Task: estimate the DFT-PBEsol result for Hf4CN3 [Amm2].
Answer: lowest zone-center optical phonon frequency (negative if imaginary) 84.44 cm-1, dimensionless electron–phonon coupling λel-ph 1.130 and electron mean free path λ (300 K) 1.629 nm

Task: estimate the DFT-PBEsol result for GaPOS3 [P1] (-2.4% uniaxial strain along [001]).
Answer: lowest zone-center optical phonon frequency (negative if imaginary) 90.93 cm-1, ⟨ε∞⟩ 5.075 and n_avg (long-wavelength limit, mean over directions) 2.253

Task: estimate the DFT-HSE06 result for TaAg2Cu3 [P4mm] (under 4 GPa pressure).
Answer: lowest zone-center optical phonon frequency (negative if imaginary) 75.10 cm-1

Task: estimate the DFT-r2SCAN result for CV2 [P-3m1] (+3% uniaxial strain along [0001]).
Answer: lowest zone-center optical phonon frequency (negative if imaginary) 213.1 cm-1

Q: What does GFN1-xTB (tight binding) give for GeSi5C5Sn [P3m1]?
A: The lowest zone-center optical phonon frequency (negative if imaginary) is 67.80 cm-1.

Q: What does PET-OMAD-S+D3(BJ) (machine-learned potential) give for Rb2HSeI [P21/m] (remark: doubtful: it relaxed to a cell whose proportions differ from the given one's by over 8%)?
A: The lowest zone-center optical phonon frequency (negative if imaginary) is 21.14 cm-1.

Q: What does PET-OMAD-S (machine-learned potential) give for MgSiPAs [I212121]?
A: The lowest zone-center optical phonon frequency (negative if imaginary) is 86.39 cm-1.

Task: estimate the rVV10 result for MoPtS3Te [P3m1].
Answer: lowest zone-center optical phonon frequency (negative if imaginary) 24.78 cm-1

Q: What does DFT-PBEsol give for PtTe5 [P2/m] (+3.38% shear, axes [010] and [100])?
A: The lowest zone-center optical phonon frequency (negative if imaginary) is 52.50 cm-1.

Measurements on unstrained BN (hexagonal (α-BN), P63/mmc) find a thermal conductivity of 2.9 W/(m K) (along c). Measurements on unstrained BN (hexagonal) find a thermal conductivity of 3.9 W/(cm K) (polycrystal, in the basal plane, 298 K, compression-annealed pyrolytic, 2.18 g/cm3, 2 deg mosaic spread, steady-state heat flow). Measurements on unstrained BN (zincblende, F-43m) find a thermal conductivity of 7.4 W/(cm K).
Q: What does DFT-r2SCAN give for w-boron nitride [P63mc] ((11-20) plane strained biaxially by -0.5%)?
A: The lowest zone-center optical phonon frequency (negative if imaginary) is 486.6 cm-1, the average lattice thermal conductivity at 300 K is 688.1 W m⁻¹ K⁻¹, the phonon thermal conductivity perpendicular to the c-axis at 300 K is 703.7 W m⁻¹ K⁻¹, the κL,c(300 K) is 656.8 W m⁻¹ K⁻¹ and the directionally averaged lattice thermal conductivity at 300 K without isotope scattering is 1354 W m⁻¹ K⁻¹.

Task: estimate the DFT-PBEsol result for orthorhombic tridymite (SiO2) [C2221] (at 3 GPa).
Answer: lowest zone-center optical phonon frequency (negative if imaginary) 56.09 cm-1

Q: What does DFT-PBEsol give for TaPd2 [Immm] (+2.4% biaxial strain in the (001) plane)?
A: The lowest zone-center optical phonon frequency (negative if imaginary) is 108.2 cm-1.

Q: What does PET-OMat-S (machine-learned potential) give for B2NP [P-4m2] ((110) plane strained biaxially by -3%)?
A: The lowest zone-center optical phonon frequency (negative if imaginary) is 276.3 cm-1.

Task: estimate the DFT-PBEsol result for Ca2AuCuP2 [P-6m2] ((10-10) plane strained biaxially by -0.5%).
Answer: lowest zone-center optical phonon frequency (negative if imaginary) 66.50 cm-1

Task: estimate the DFT-PBEsol result for Cu2AlTlSe4 [I-4].
Answer: lowest zone-center optical phonon frequency (negative if imaginary) 52.78 cm-1, average lattice thermal conductivity at 300 K 3.777 W m⁻¹ K⁻¹, phonon thermal conductivity perpendicular to the c-axis at 300 K 3.931 W m⁻¹ K⁻¹, κL,c(300 K) 3.468 W m⁻¹ K⁻¹ and directionally averaged lattice thermal conductivity at 300 K without isotope scattering 3.800 W m⁻¹ K⁻¹

Task: estimate the DFT-r2SCAN result for Lu2AsBi [R-3m] (on the lattice of La2AsBi) (remark: doubtful).
Answer: lowest zone-center optical phonon frequency (negative if imaginary) 39.56 cm-1